Computed values

RPBE//rev-vdW-DF2 predicts that MoBr4* → MoBr3* + Br* on Cl-precovered, Si-terminated tetragonal MoSi2(112) (8.1 Cl/nm²) (1.24 nm² of surface per periodic cell) (remark: the layer has a lower arrangement that the search missed; the saddle has no imaginary mode on a rigid slab; the surface itself rearranges; the layer rearranges into a higher form than its reference, and a lower one may exist; may include a further rebuilding of the surface) has a transition-state energy referenced to the vapor-phase reactant of 3.74 eV.

r2SCAN meta-GGA gives an O atom (neighbours Zn at 1.89 Å (which has 3 O), Zn at 1.99 Å (4 O), Zn at 2.10 Å (6 O), In at 2.19 Å (6 O); 2.65 Å from the defect) at an O vacancy (charge 0; the missing O was bonded to 1 In and 3 Zn; nearest metals In at 1.9 Å, Zn at 2.0 Å, Zn at 2.3 Å, Zn at 2.4 Å and In at 2.9 Å) in amorphous In-Zn mixed oxide with a molar In-to-Zn ratio of 1:1 (remark: such values missed their lab check; a learned potential made the glass; it may ionize in a larger cell; the sign means little, as η is near 1) a ¹⁷O quadrupolar coupling constant C_Q of 2.89 MHz and a ηQ of 0.86.

HSE06 hybrid DFT predicts that the Be-Cl pair (Be_Ga–Cl_O) in beta-Ga2O3 in No. 12 (lowest formation energy configuration for each q) (remark: the spin is unsure; the supercell may bias an open shell's anisotropy; a charge isn't stable at this strain; not checked against measurements) has a (+2/+1) charge transition level above the VBM at -2% biaxial strain in the (001) plane of 0.556 eV.

r²SCAN+rVV10 gives the reaction Si-H + HBr → Si-Br + H2 of one molecule with one Si-H bond in hydrogenated amorphous SiC with 42 atomic percent hydrogen (simulated as Si40C44H60) (typical Si–H bond (1.48 Å), Si coordinated by 1 H + 1 C + 2 Si, leaving H bonded to 1 Si) (remark: the glass is a bond-switching model; the highest of 2 saddles; includes a lasting rearrangement of the glass; a higher saddle may lie on the way) a zero-point vibrational energy (ZPVE) correction to the saddle-point energy relative to the free molecule and the gas-free glass of 0.04 eV.

r²SCAN+rVV10 predicts that the band of the N-C stretch of CH2 bonded to C and N (mixed with the N-C stretch of CH3 bonded to N; 2 modes per cell) at the reacting site after the step O-H* + O-Hf(NEtMe)3* → (O)2Hf(NEtMe)2* + HNEtMe (earlier: Hf(NEtMe)4 binds at O-H and loses NEtMe as HNEtMe) on amorphous SiO2 surface with 4.1 OH groups per nm² (cell covering 1.5 square nanometres) (remark: one small patch, and a learned potential made the glass; the product may have lower forms) has a d_avg of the bonds involved in the stretching mode of 1.457 Å, an interatomic force constant along the bond axis, from the Cartesian Hessian of 18.7 eV/Å² and a portion of the band attributable to the stated motion of 37 %.

RPBE predicts that grain boundary diffusion of H along the Σ5 (210)[001] symmetric tilt grain boundary in fcc Cu (remark: the same calculation in r2SCAN missed its lab check) has an activation energy for migration of interstitial H along [001] of 0.15 eV and an activation energy for migration of interstitial H along [1-20] of 0.29 eV.

r2SCAN meta-GGA gives a substitutional Tc impurity at the Al site (Tc_Al) in sapphire (Al2O3) (total spin moment of 2 μB in the +2 charge state and 3 μB in the +1 charge state) (remark: such energies were too low in their lab check) a vertical PL energy, conduction band electron captured by the defect at q = +2 of 5.59 eV and a vertical valence-band-to-defect transition energy, initial charge +2 of 1.56 eV.

DD-PBE0 on HSE06 geometries predicts that the La-vacancy pair (La_Zr–V_O) in ZrSiO4 in No. 141 (net charge 0, electron spin 1/2, roughly Cs local symmetry) (remark: this charge is never the stable one) has a summed spin population Σρ(La) of 0.07 electrons, a summed spin population Σρ(O) of 0.31 electrons, a summed spin population Σρ(Si) of 0.55 electrons and a summed spin population Σρ(Zr) of 0.06 electrons.

DD-RSH-CAM predicts that a substitutional Ni impurity at the Bi site (Ni_Bi) in tellurobismuthite (Bi2Te3) (remark: this charge state isn't settled) has a nearest-neighbour Ni–Te distance, charge state -1 of 2.84 Å and a displacement of Ni from the lattice site in charge state -1 of 0.14 Å.

r2SCAN meta-GGA predicts that a substitutional Mg impurity at the Ti site (Mg_Ti) in anatase TiO2 (total spin moment of 1 μB in the -1 charge state and 0 μB in the -2 charge state) (remark: one charge is never the lowest (negative U); this method missed its lab check) has an ε(-1/-2) − Ev of 0.23 eV and an Ec − ε(-1/-2) of 2.29 eV.

LAK on r²SCAN geometries gives a Zn atom (bonded to 4 O; 1.90 Å from the defect) at an O vacancy (charge +2; the missing O was bonded to 2 Ga and 1 Zn; nearest metals Zn at 1.9 Å, Ga at 1.9 Å, Ga at 3.0 Å, Zn at 3.3 Å and Ga at 3.5 Å) in amorphous Ga-Zn oxide (Ga:Zn = 2:1) (remark: such values missed their lab check; a learned potential made the glass) a ⁶⁷Zn NQCC (C_Q) of 23.4 MHz.

RPBE//rev-vdW-DF2 gives Ti(N(CH3)2)2Cl2 adsorbed on Si-terminated C54-TiSi2(111) precovered with 13.9 H per nm² (1.36 nm² of surface per periodic cell) (remark: the same calculation in rev-vdW-DF2 missed its lab check on clean surfaces; the surface itself rearranges; may include a further rebuilding of the surface; it binds differently on the clean surface) a ΔE_ads relative to the clean surface (positive = weaker adsorption) of 0.26 eV.

PBEsol on HSE06 geometries gives an O vacancy with added 2 H (charge 0; 0.6 Å into the amorphous HfO2 from the interface; nearest its centre are H at 0.8 Å, H at 1.1 Å and Hf at 1.9 Å) in a stack of amorphous HfO2/amorphous SiO2 heterostructure (remark: atoms' shifts narrowly missed their lab check; one small model of the interface; includes a wider rearrangement of the stack) a defect-induced initial-state ΔEB(Hf 4f) for one atom at a distance of 1.9 Å from the defect center of 0.28 eV, a defect-induced initial-state ΔEB(Si 2p) for one atom at a distance of 2.2 Å from the defect center of 0.24 eV, a defect-induced initial-state ΔEB(O 1s) for one atom at a distance of 2.7 Å from the defect center of 0.26 eV, an initial-state ΔBE(O 1s) due to the defect (single atom, lower ΔBE of 2 site types 2.9 Å from defect center) of -0.05 eV, an initial-state ΔBE(O 1s) due to the defect (single atom, higher ΔBE of 2 site types 2.9 Å from defect center) of 0.25 eV and a defect-induced initial-state ΔEB(Hf 4f) for one atom at a distance of 2.9 Å from the defect center of -0.11 eV.

rev-vdW-DF2 predicts that the reaction Pt(CH3)2(CO)2* + O* → Pt(CH3)2(CO)* + CO2* on the Pt(111) surface (remark: this method puts whole depositions too far uphill) has a reaction energy with each species adsorbed separately of -0.40 eV.

r2SCAN meta-GGA gives an O atom (bonded to 1 In and 2 Ga; to 3 Ga without the defect; 3.76 Å from the defect) at interstitial H (charge -1; as a hydroxyl; nearest metals Ga at 2.1 Å, Ga at 2.3 Å, In at 2.4 Å, Zn at 2.7 Å and Zn at 3.2 Å) in amorphous 2:3:1 indium-gallium-zinc oxide (remark: not checked against measurements; a learned potential made the glass; the structure isn't a minimum in HSE06; metals trap two of the electrons, and in HSE06 such forms are almost never as stable as charge +1; without the cell's charged background, about 0.2 eV higher per unit of positive charge; with the core hole its sign may differ) an initial-state chemical shift of the O 1s binding energy from its mean in the defect-free film of 0.02 eV and an initial-state contribution to the O 1s binding energy shift, referenced to the same atom with no defect present of -0.53 eV.

rev-vdW-DF2 predicts that a ZrS2-supported ZrSSe layer (S-Zr-Se bottom to top) under the AbC AcB → AbC BaC sliding transition (stacking written from the bottom layer up, anion sites capitalized, lattice mismatch fully accommodated by strain) (remark: not checked against measurements) has an a of 3.685 Å, a change in the electrostatic potential step (top vacuum minus bottom vacuum) of -68.0 mV and a switchable out-of-plane polarization P_2D (half the absolute change in dipole per area) of 0.301 pC/m.

r²SCAN+rVV10//rev-vdW-DF2 predicts that the reaction CCHC(CC)CC* → CCHCCC* + C2* on Al/Ru-terminated RuAl(110) (remark: not checked against measurements; the slab's lower magnetic state isn't used) has a reaction energy with each species adsorbed separately of 0.26 eV.

harmonic transition-state theory on r²SCAN+rVV10//rev-vdW-DF2 gives the reaction WH2Cp2* → WH2(Cp)* + (Cp)* on W(110) (remark: the same calculation in rev-vdW-DF2 missed its lab check on barriers; an adsorbate's ring lies on the surface, and has nearly left its metal; the barrier may be too low, as DFT didn't follow the whole path; the barrier may be far too high, as the path may not begin at the reactant's lowest pose; it probably has a faster way to split) a log10 of the rate constant of the forward reaction in s⁻¹ at 200 °C of 8.6, a log10 of the rate constant of the forward reaction in s⁻¹ at 300 °C of 9.4 and a log10 of the rate constant of the forward reaction in s⁻¹ at 400 °C of 9.9.

HSE06 hybrid DFT gives a Si vacancy near the interface between SiO2 and relaxed Si0.25Ge0.75(001) (8.0 Å into Si0.25Ge0.75 from interface 1, local environment 3 Ge + 1 Si) (remark: one site in one model) a net magnetic moment (spin only) in charge state -1 of 1 μB, a nearest Ge–Ge spacing across the vacancy for q = -1 of 3.27 Å and a Hirshfeld spin population of the most spin-polarized atom, Ge, charge state -1 of 0.30 μB.

r2SCAN meta-GGA predicts that an Be atom occupying an W site in amorphous W50Si20N30 (averaged over sites) (remark: not checked against measurements; a learned potential made the glass) has a substitutional defect formation energy (bulk Be and bulk W reservoirs) of 0.14 eV.

RPBE//rev-vdW-DF2 gives the reaction CH3OH* → CH3O* + H* on Ru(0001) precovered with 1.9 chd per nm² (1.59 nm² cell, chd: 1,3-cyclohexadiene) (remark: any barrier to entering the layer is left out) a transition-state energy referenced to the vapor-phase reactant of 0.81 eV.

HSE06 on r²SCAN geometries predicts that an O atom (bonded to 1 In and 3 Zn at 1.93 to 2.15 Å) in amorphous In-Zn mixed oxide with a molar In-to-Zn ratio of 1:2 (undefected host, quenched structure no. 7) (remark: such values missed their lab check; a learned potential made the glass) has a ¹⁷O quadrupolar coupling constant C_Q of 2.36 MHz.

LAK on r²SCAN geometries gives an O atom (bonded to 1 In, 1 Ga and 2 Zn; 3.35 Å from the defect) at an O vacancy (charge +2; the missing O was bonded to 1 Ga and 3 Zn; nearest metals Zn at 2.2 Å, Zn at 2.3 Å, Zn at 2.3 Å, Ga at 2.7 Å and Zn at 3.2 Å) in amorphous 1:1:2 indium-gallium-zinc oxide (remark: such values missed their lab check; a learned potential made the glass) a ¹⁷O quadrupolar coupling constant C_Q of 2.56 MHz.

r2SCAN meta-GGA gives a Ga atom (bonded to 4 O; 3.36 Å from the defect) at an O vacancy with one H 2.4 Å away (charge -1; as H on metal; the missing O was bonded to 3 Ga; the metals nearest to the vacant site are Ga at 1.5 Å, Ga at 1.7 Å, Ga at 2.1 Å, Ga at 3.1 Å and Zn at 3.4 Å) in amorphous Ga-Zn mixed oxide with a molar Ga-to-Zn ratio of 5:1 (remark: not checked against measurements; a learned potential made the glass; metals trap two of the electrons; without the cell's charged background, about 0.2 eV higher per unit of positive charge; with the core hole its sign may differ) an initial-state chemical shift of the Ga 1s binding energy from its mean in the defect-free film of -0.06 eV and an initial-state contribution to the Ga 1s binding energy shift, referenced to the same atom with no defect present of -0.14 eV.